{"compound": "Ni4Mg3P4", "space_group": "Immm", "method": "r2SCAN", "shear modulus μ [GPa]": 69, "modulus of elasticity in tension [GPa]": 178}